Task: estimate the vdW-DF2 result for EtNH2 adsorbed on bare NiSi(010), in the setting Pnma, whose b is the shortest axis (coverage 0.89 per nm², intact) (remark: the thin slab distorts; the surface is metastable, as it has a lower form).
Answer: shortest N(adsorbate)-Si(surface) bond length 2.03 Å

Task: estimate the rev-vdW-DF2 result for SiH2N(C(CH3)(NCH(CH3)2))(CH(CH3)2) adsorbed on a CoSi2(111) slab terminated by Si atoms.
Answer: shortest adsorbate-to-substrate N–Si bond distance 1.93 Å, shortest adsorbate-to-substrate Si–Co bond distance 2.27 Å, nearest-neighbor distance from adsorbate Si to surface Si 2.70 Å, longest carbon-carbon bond length in the adsorbate 1.54 Å, maximum C-N bond length within the adsorbate 1.49 Å and internal N-Si bond length of the adsorbate 1.84 Å

Q: What does rev-vdW-DF2 give for SiCl3N(C(CH3)(NCH3))(CH3) adsorbed on a silicon-terminated NiSi2(111) slab (remark: a lower, chelated state may have been missed)?
A: The shortest adsorbate-to-substrate N–Si bond distance is 1.96 Å, the maximum C-N bond length within the adsorbate is 1.48 Å, the intramolecular C–C bond length of the adsorbed species is 1.50 Å, the internal N-Si bond length of the adsorbate is 1.77 Å and the maximum Si-Cl bond length within the adsorbate is 2.05 Å.

Task: estimate the rev-vdW-DF2 result for adsorbed NH on the Mo–Si-terminated t-MoSi2(110) surface (t = tetragonal).
Answer: shortest adsorbate-to-substrate N–Si bond distance 1.83 Å, shortest adsorbate-to-substrate N–Mo bond distance 2.57 Å and internal N-H bond length of the adsorbate 1.03 Å